Bi₂LaAlO₆ (space group R3, #146) was studied in HSE, where its volume equals 14 Å³/atom.

Within PET-OMat-S (machine-learned potential), Sc2CrNi9 (space group P4/mmm) is found to have a volume of 12 Å³/atom.

CuInI₄ (space group C2/m, #12) (at 2 GPa) was studied in rev-vdW-DF2, where its volume equals 31 Å³/atom.

In₃As₂Sb (space group Immm, #71) (+1% (001) biaxial strain) was studied in GGA-PBEsol, where its volume equals 24 Å³/atom.

Hf4S (space group Pm-3m) was studied in MACE-MPA-0 (machine-learned potential), where its bulk modulus equals 150 GPa.

FeIr₄In₃ (space group P4/mmm, #123) (-2.4% (001) biaxial strain) was studied in GGA-PBEsol, where its volume equals 16 Å³/atom.

Within RS-DDH, AsSe₂ (space group C2/m, #12) is found to have a calculated smallest direct gap of 1.413 eV.

Within MS-B86bl, Hf₄ZrCo₅ (space group P4/mmm, #123) is found to have a net moment of 0.5 μB/atom.